How well do first-principles methods describe MoPt3 (P4/mmm)?

Lattice constant c
- calculated, r²SCAN: 8.014 Å
- calculated, PBEsol: 7.95 Å
- experiment: 3.936 Å

Lattice constant a
- calculated, PBEsol: 2.735 Å
- calculated, r²SCAN: 2.75 Å
- experiment: 3.897 Å